DFT results

Within SevenNet-0 (machine-learned potential), neutral Cu in an interstitial position in Ba2SrO3 in P-3m1 (pure-element reservoirs, 24-atom supercell) is found to have a formation energy of 2.73 eV.